Simulation summary

- vacuum-separated HfO<sub>2</sub> (101) slab containing 5 cation planes and constructed from the tetragonal structure (space group P42/nmc), H<sub>2</sub>O adsorbed on both surfaces at 4 per 45 Å² each, indexed to lattice parameters 3.6, 3.6 and 5.2 Å: r2SCAN+rVV10 (remark: not checked against measurements; it may have no barrier to the lower form; some molecules are loosely bound and turn easily; sensitive to the arrangement of H; only metastable) interlayer spacing between cation layers 1 and 2 (numbered from the surface with the higher vacuum level) 2.953 Å, interlayer spacing between cation layers 2 and 3 (numbered from the surface with the higher vacuum level) 2.941 Å, interlayer spacing between cation layers 3 and 4 (numbered from the surface with the higher vacuum level) 2.940 Å, interlayer spacing between cation layers 4 and 5 (numbered from the surface with the higher vacuum level) 2.938 Å
- free-standing ZrO<sub>2</sub> slab (parent phase: antipolar orthorhombic Pbca, orientation: (010), cation layers: 6), top and bottom surfaces each with 2 O swapped for as many NH per 51 Å², Miller indices of the 10.1 × 5.3 × 5.1 Å cell: r2SCAN+rVV10 (remark: not checked against measurements) cation layer 1–2 spacing (surface layer = 1, avg. of both sides) 2.493 Å, cation layer 2–3 spacing (surface layer = 1, avg. of both sides) 2.652 Å, cation layer 3–4 spacing (surface layer = 1, avg. of both sides) 2.625 Å
- free-standing (111) slab of polar orthorhombic (Pca21) Hf<sub>0.5</sub>Zr<sub>0.5</sub>O<sub>2</sub> with 5 cation layers, polar axis c, Hf and Zr in alternate planes, at +3% biaxial strain, with 1 × (OH⁻ added on the positive face and H⁺ added on the negative face) per 48 Å² cell: r2SCAN+rVV10 (remark: not checked against measurements) cation sublattice layer spacing L1–L2 (L1 at the positive face of the polarization P) 2.866 Å, cation sublattice layer spacing L2–L3 (L1 at the positive face of the polarization P) 2.873 Å, cation sublattice layer spacing L3–L4 (L1 at the positive face of the polarization P) 2.875 Å, cation sublattice layer spacing L4–L5 (L1 at the positive face of the polarization P) 2.861 Å